Simulation summary

AlMe3 adsorbed on bare Si0.5Ge0.5(100), with buckled dimers (p(2×2)), coverage 0.82 per nm², reacted: split into AlC2H6 (on Ge and Si) and CH3 (on Si), 1 Al-C bond opened by r2SCAN+rVV10 (remark: one random arrangement of the alloy) => shortest Al(adsorbate)-Si(surface) bond length 2.55 angstrom, shortest Al(adsorbate)-Ge(surface) bond length 2.40 angstrom, shortest C(adsorbate)-Si(surface) bond length 1.88 angstrom